First-principles data

Calculations on an Al substitutional on B complexed with a B-on-N antisite defect (AlB–BN) in hexagonal boron nitride (at the measured lattice, charge +1, spin 1/2, about Cs symmetry, nucleus: B with 2 N at 1.40 to 1.46 Å and 1 B at 1.60 Å, 1.6 Å from the atom with the most spin, mean of 2 alike) with r²SCAN on HSE06 geometries (remark: in a test radical the isotropic part was over 25% off the all-electron value) yield a ¹¹B Fermi contact term A_iso of -22.4 MHz and a b(¹¹B) (A∥ = a + 2b) of 2.18 MHz. Calculations on the band of the antisymmetric Hf-Cl stretch of Cl bonded to Hf (one mode per cell) at the reacting site after the step O-H* + O-HfCl3* → (O)2HfCl2* + HCl (earlier: HfCl4 binds at O-H and loses Cl as HCl) on a-InGaZnO4 (6.9 OH/nm²) (cell covering 1.2 square nanometres) with rev-vdW-DF2 (remark: such values missed their lab check in r2SCAN+rVV10; one small patch, and a learned potential made the glass; the product may have lower forms) yield a harmonic frequency ω of 367 cm-1. Calculations on an O vacancy with one H 2.9 Å away (charge 0; as H on metal; the missing O was bonded to 3 In; the metals nearest to the vacant site are In at 2.1 Å, In at 2.5 Å, In at 2.6 Å, Ga at 2.7 Å and Ga at 3.1 Å) in In-Ga-Zn oxide (amorphous, 2:1:3 metal atomic ratio) with LAK on r²SCAN geometries (remark: not checked against measurements; a learned potential made the glass; the structure isn't a minimum in HSE06; it may ionize in a larger cell; this form is never the stable one in HSE06) yield an overall ESR hyperfine broadening from In, Ga and H nuclei (standard deviation σ) of 490.1 mT, an RMS field spread σB of the whole In, Ga and H EPR hyperfine pattern about its center of gravity (largest single-nucleus contribution excluded) of 23.1 mT and a participation ratio (PR) of the spin density as a fraction of a roughly 160-atom cell of 0.037. Calculations on a Pca2_1 Hf0.5Zr0.5O2 (001) slab in vacuum (6 cation layers) (polar axis c, Hf and Zr in alternating planes, +1.5% biaxial strain, 1 × (OH⁻ on the positive face and H⁺ on the negative face) per 27 Å² cell) with HSE06 on r²SCAN+rVV10 geometries (remark: not checked against measurements; rough, as the bare film leaves this phase) yield an E_ads per charge pair put on the faces of the bare film by taking up H2O (negative if favourable) of -0.541 eV. Calculations on an O atom (bonded to 3 In at 2.06 to 2.23 Å) in amorphous In-Ga-Zn oxide (In:Ga:Zn = 3:2:1) (defect-free, quenched sample 8) with HSE06 on r²SCAN geometries (remark: such values missed their lab check; a learned potential made the glass) yield a ¹⁷O quadrupolar coupling constant C_Q of 6.15 MHz. With r²SCAN on HSE06 geometries, we obtain for a substitutional Se atom complexed with a F interstitial (Se(Si)–F(i)) in diamond cubic silicon (Fd-3m) (charge 0, spin 1/2, about Cs symmetry, nucleus: Si with 1 F at 1.62 Å and 3 Si at 2.32 to 2.33 Å, 4.44 Å from the atom with the most spin) (remark: probably depends on the cell's size; sensitive to the k-mesh; the isotropic part lacks core polarization) a ²⁹Si isotropic hyperfine coupling constant of -17.9 MHz and an anisotropic ²⁹Si hyperfine constant b (A∥ = a + 2b) of -1.54 MHz. Calculations on the reaction N2H4 → NH2* + NH2* (dissociative adsorption) on bare Cu(110) (1.08 nm² cell) with RPBE//r²SCAN+rVV10 (remark: not checked against measurements) yield an E_ads before reaction (negative = bound) of -0.46 eV and a reaction energy ΔE, separated reactants → product of -2.03 eV. Calculations on a C substitutional on N complexed with an O-on-N antisite defect (CN–ON) in orthorhombic disilicon dinitride oxide (Cmc2_1) (charge +1, spin 1/2, about C1 symmetry, nucleus: O with 2 Si at 1.62 Å, 2.82 Å from the atom with the most spin) with r²SCAN on HSE06 geometries (remark: in a test radical the isotropic part was over 25% off the all-electron value) yield a ¹⁷O isotropic hyperfine coupling constant of -5.88 MHz and an anisotropic ¹⁷O hyperfine coupling constant b (A∥ = a + 2b) of -3.99 MHz. With r²SCAN, we obtain for an O atom (bonded to 4 In; 3.77 Å from the defect) (the lower in shift of 2 such) at an O vacancy with one H 3.3 Å away (charge -1; as H on metal; the missing O was bonded to 2 Ga and 1 Zn; the metals nearest to the vacant site are Ga at 1.6 Å, In at 2.0 Å, Ga at 2.2 Å, Zn at 3.3 Å and In at 3.7 Å) in In-Ga-Zn oxide (amorphous, 10:1:1 metal atomic ratio) (remark: not checked against measurements; a learned potential made the glass; it may ionize in a larger cell; metals trap two of the electrons, and in HSE06 such forms are almost never as stable as charge +1; includes a lasting rearrangement of the glass; without the cell's charged background, about 0.2 eV higher per unit of positive charge; with the core hole its sign may differ) an initial-state O 1s binding energy relative to the average for oxygen in the defect-free film of -0.23 eV and an initial-state O 1s core-level shift (CLS) from the same atom's binding energy in the pristine structure of 0.01 eV. Calculations on a Si dangling bond back-bonded to three O atoms near the Si(001)/SiO2 interface, model 2 (2.6 Å into the amorphous SiO2 from interface 1, total charge 0, reaction: Si• + H2O → Si-OH + H) with HSE (remark: one path at one site in one model; the bonds that change differ from those named; the products have a lower arrangement; not checked against measurements) yield a reverse reaction barrier of 0.97 eV. With r²SCAN, we obtain for an O atom (bonded to 2 Ga and 1 Zn at 1.81 to 1.97 Å) in gallium zinc oxide (amorphous, 1 Ga per 2 Zn) (non-defective cell, melt-quench realization 3) (remark: such values missed their lab check; a learned potential made the glass; the sign means little, as η is near 1) a ¹⁷O quadrupolar coupling constant C_Q of -5.17 MHz and an electric-field-gradient (EFG) asymmetry η of 0.90. With GGA-PBEsol, we obtain for Pca2_1 Hf0.5Zr0.5O2:Si with 3.12% Si on the cation sublattice and 3.12% uncompensated O vacancies on the O sublattice (at zero stress, one Zr16Hf15SiO62 SQS realization, spatially uniform switching, roles of polar and spacer layers exchanged) (remark: not checked against measurements) an energy difference between the reversed and initial states at fixed dopant positions of 18.6 meV per formula unit and a Ps = ΔP/2 along the c axis of 53.2 μC/cm². Calculations on a Mg substitutional on Si complexed with a Si-on-C antisite defect (MgSi–SiC) in 4H-silicon carbide (C k site and Si k site, total magnetization 2 μB at defect charge +2 and 1 μB at +1, relaxed to a metastable local minimum at charge +1) with HSE06 + one-dimensional multiphonon theory (remark: one charge is never the lowest (negative U); it has rearranged away from the named sites; from an extrapolated curve; other routes probably dominate; such values missed their lab check badly, and real capture can be far faster) yield an electron capture cross section by direct multiphonon emission at 300 K for the defect in charge state +2 of 3.7e-19 cm², an electron capture cross section by direct multiphonon emission at 150 K for the defect in charge state +2 of 4e-19 cm², an electron capture cross section by direct multiphonon emission at 450 K for the defect in charge state +2 of 5.6e-19 cm², a nonradiative electron capture coefficient at 300 K, direct multiphonon emission, for a center initially in charge state +2 of 7.3e-12 cm³/s and an apparent activation energy for thermally activated electron capture, from σn(T) near 300 K, capture at charge +2 of 0.01 eV. Calculations on the etch step *TiI3 + *I → TiI4(g) (the Ti is an adatom, and takes I from the terrace) on Ti(0001) whose terrace holds 0.8 I atoms per nm² (simulation cell with a 1.19 nm² cross-section parallel to the surface) with rev-vdW-DF2//r²SCAN+rVV10 (remark: not checked against measurements; its electronic state is in doubt; r2SCAN+rVV10's magnetism here may be an artefact) yield an activation energy of 0.41 eV, a reverse activation energy from the adsorbed products of -0.01 eV and an Ea,overall (largest rise from any state to a later one, incl. desorption) of 6.63 eV. With HSE, we obtain for a Pd interstitial (Pd(i)) in α-tellurium dioxide (P4_12_12) (μi = μi(pure element) for every species) (remark: a lower state may be missing; a hybrid suits this metal reservoir poorly; not checked against measurements) a formation energy with the Fermi level at midgap of 2.31 eV, a defect charge state q (EF at midgap) of 1 e, a ΔEf(q = +4) with the Fermi energy at the VBM of -1.98 eV, a ΔEf(q = +2) with the Fermi energy at the VBM of -1.61 eV, a ΔEf(q = +1) with the Fermi energy at the VBM of 0.21 eV and a ΔEf(q = 0) with the Fermi energy at the VBM of 2.38 eV. Calculations on the bond-breaking step Si2H6* → SiH3SiH2* + H* on chlorine-precovered molybdenum (321), 7.2 Cl nm⁻² (1.11 nm² of surface per periodic cell) with rev-vdW-DF2 (remark: the layer rearranges into a higher form than its reference, and a lower one may exist) yield a Si–H distance in the transition state, breaking bond of 2.02 angstrom, a transition-state imaginary-mode wavenumber with immobile slab atoms, sign dropped of 470 cm-1, a transition-state net Bader charge of the adsorbate of -0.52 e and a zero-point energy correction to the forward activation energy of -0.05 eV. With ωB97M-V//ωB97X-D3(BJ), we obtain for gaseous Cu(dmae)2⁺ (cation of: bis(2-dimethylaminoethoxo)copper) a lowest-energy spin multiplicity of 1. Calculations on a Cr substitutional on Mg (CrMg) in cubic ordered Mg0.125Zn0.875Se (F-43m) (ordered phase of the alloy) with HSE (remark: less sure for a partly filled d or f shell; the host's gap may be too narrow; this method missed its lab check) yield a trap level Et − Ev (+/0) of 0.57 eV, a trap depth Ec − Et (+/0) of 1.92 eV, a trap level Et − Ev (0/-) of 2.31 eV and a trap depth Ec − Et (0/-) of 0.18 eV. With r²SCAN, we obtain for B in an interstitial site of the (114) symmetric tilt grain boundary about [1-10] in C11b MoSi2 (most energetically favourable interstice, solute density of one atom per 0.81 nm²) (remark: not checked against measurements) a segregation energy relative to an interstitial site in bulk MoSi2 (negative = favourable) of -1.37 eV. Calculations on the half-cell reaction [Sn(C6H5O7)(OH)2(H2O)]⁻ + 2 H⁺ + 2 e⁻ ⇌ [Sn(C6H5O7)(H2O)]⁻ + 2 H2O (aqueous) (ligand, in any protonation state: citrate) with PBE0-D3(BJ)/SMD//B3LYP-D4 with 12 explicit outer waters (remark: the method's mean absolute error on like measurements is 0.19 V) yield a standard electrode potential vs SHE of 0.12 V. Calculations on an oxygen divacancy (VO–VO) in sapphire (alumina) (net spin moment: 1 μB for charge +3, 0 μB for charge +2) with DD-r²SCAN (remark: one charge is never the lowest (negative U); a lower electronic state was found; the pair isn't bound at some charges; such values missed their lab check) yield an Eem for electron capture at q = +3 (vertical, if radiative) of 4.83 eV, a vertical photoionisation energy for electron release from charge state +2 of 7.71 eV, an Eem^vert (h⁺ capture, initial q = +2) of 2.44 eV and a vertical photoionization energy for hole emission from charge state +3 of 5.32 eV. Calculations on one impact of a neutral 35 eV Ar atom on rearranged form of bare β-Si3N4(0001) (incident along the normal, aimed at a point 0.1 Å from the highest atom, which is N, on a line that passes 0.10 Å from N at the top and 1.47 Å from Si 0.6 Å below the top, slab at 0 K, depths below the host's highest atom, negative above it) with r²SCAN molecular dynamics (remark: one trajectory, not a mean) yield a projectile dNN (t = 32.8 fs) of 1.88 angstrom, a projectile dNN (t = 47.2 fs) of 2.12 angstrom, a projectile dNN (t = 109.6 fs) of 2.97 angstrom, a projectile dNN (t = 154.6 fs) of 2.96 angstrom, a projectile dNN (t = 216 fs) of 3.15 angstrom and a projectile dNN (t = 254.7 fs) of 3.82 angstrom. Calculations on an O atom (bonded to 3 In; 3.10 Å from the defect) at an O vacancy holding one H (charge -1; as H on metal; the missing O was bonded to 2 In and 1 Ga; nearest metals Ga at 1.9 Å, In at 2.2 Å, In at 2.3 Å, In at 3.0 Å and In at 3.6 Å) in amorphous In-Ga oxide (In:Ga = 2:1) with r²SCAN (remark: such values missed their lab check; a learned potential made the glass; it may ionize in a larger cell; metals trap two of the electrons, and in HSE06 such forms are almost never as stable as charge +1; includes a lasting rearrangement of the glass) yield a ¹⁷O quadrupolar coupling constant C_Q of 6.18 MHz and an electric-field-gradient (EFG) asymmetry η of 0.43. Calculations on the reaction H2O → OH* + H* (dissociative adsorption) on bare wurtzite ZnO(10-10) (1.34 nm² cell) with rev-vdW-DF2//r²SCAN+rVV10 (remark: r2SCAN+rVV10 missed its lab check on barriers; a higher saddle may lie on the way; a lower path may exist) yield an Ea (from the adsorbed state) of 0.57 eV, a transition-state energy relative to the separated reactants of -0.58 eV and an activation barrier for the reverse reaction of 0.57 eV. With r²SCAN, we obtain for an O atom (bonded to 3 Ga at 1.87 to 1.95 Å) in amorphous Ga-Zn oxide (Ga:Zn = 2:1) (defect-free, quenched sample 4) (remark: such values missed their lab check; a learned potential made the glass) a ¹⁷O quadrupolar coupling constant C_Q of 6.37 MHz and an electric-field-gradient (EFG) asymmetry η of 0.34. Calculations on an O atom (bonded to 2 In and 1 Ga; 2.34 Å from the defect) at interstitial H (charge -1; as H on metal; nearest metals Ga at 1.6 Å, Ga at 2.9 Å, In at 2.9 Å, In at 3.0 Å and Ga at 3.2 Å) in indium gallium oxide (amorphous, 3 In per 1 Ga) with r²SCAN (remark: such values missed their lab check; a learned potential made the glass; usually not the lowest form at this charge) yield a ¹⁷O quadrupolar coupling constant C_Q of 6.31 MHz and an electric-field-gradient (EFG) asymmetry η of 0.33. With r²SCAN, we obtain for a substitutional In atom complexed with a substitutional Sb atom (InGe–SbGe) in diamond-cubic germanium (experimental lattice constants, q = 0) an average net Bader charge of 3 germanium atoms at a distance of 3.2 Å from the defect centre of -0.12 e, an average net Bader charge of 3 germanium atoms at a distance of 3.3 Å from the defect centre of 0.00 e, an average net Bader charge of 2 germanium atoms at a distance of 4.2 Å from the defect centre of 0.00 e, an average net Bader charge of 3 germanium atoms at a distance of 5.0 Å from the defect centre of 0.00 e and an average net Bader charge of 3 germanium atoms at a distance of 5.2 Å from the defect centre of 0.01 e. With r²SCAN+rVV10, we obtain for a single Rh adatom on W(100) (remark: this method missed its lab check on barriers; the slab's magnetism may be an artefact) a lowest hopping diffusion barrier of 1.007 eV, an adatom migration barrier for hopping in the second most favourable direction of 1.160 eV and an activation energy for adatom exchange with a surface atom of 1.519 eV. Calculations on CuPd (Pm-3m) (in tension along [111], other stresses relaxed) with GGA-PBEsol (remark: not checked against measurements; in r2SCAN an instability sets in before the peak) yield an engineering tensile strain at peak stress of 20 %. Calculations on an O atom (neighbours Zn at 1.99 Å (which has 4 O), Zn at 2.01 Å (3 O), In at 2.10 Å (4 O), Zn at 2.32 Å (4 O); 2.94 Å from the defect) at interstitial H (charge -1; as H on metal; nearest metals Zn at 1.6 Å, In at 2.0 Å, In at 2.7 Å, Zn at 2.7 Å and Zn at 2.8 Å) in indium zinc oxide (amorphous, 1 In per 1 Zn) with HSE06 ΔSCF on r²SCAN geometries (remark: not checked against measurements; a learned potential made the glass; usually not the lowest form at this charge; includes a lasting rearrangement of the glass; without the cell's charged background, about 0.2 eV higher per unit of positive charge) yield an O 1s BE shift vs. mean O BE of the defect-free film of 0.16 eV. Calculations on an Al substitutional on Ti complexed with a N substitutional on O (AlTi–NO) in anatase titanium dioxide (I4_1/amd) (charge +4, C1 symmetry, local vibrational mode: the highest of 4) with r²SCAN (remark: its lab check passed, but had no case like this; the structure may be metastable in r2SCAN) yield a Δω_harm (¹⁴N → ¹⁵N at the defect N) of -24.1 cm-1. Calculations on S on O's site next to Zr on Si's site in α-quartz SiO2 (P3221) (net spin 1 μB at charge +1 and 0 μB at charge 0) with DD-r²SCAN (remark: it has rearranged away from the named sites; such values missed their lab check) yield an E(q = +1, Req of q = 0) − E(q = +1, Req of q = +1) of 1.68 eV and an E(q = 0, Req of q = +1) − E(q = 0, Req of q = 0) of 1.58 eV.